Computed values

Task: estimate the r2SCAN molecular dynamics result for the recoil ejection of F from the surface of fluorinated monoclinic ZrO2(001), with 7.5 bridging F per nm² (kick along the outward normal to the F atom, which has 2 F-Zr bonds to the surface and is outermost, 1.07 nm² cell at 0 K, one trajectory after a recoil of 8.43 eV) (remark: the fragment may still share charge with the slab where its flight was stopped).
Answer: atomic-sphere magnetic moment of the F at t = 56.61 fs 0.34 Bohr magnetons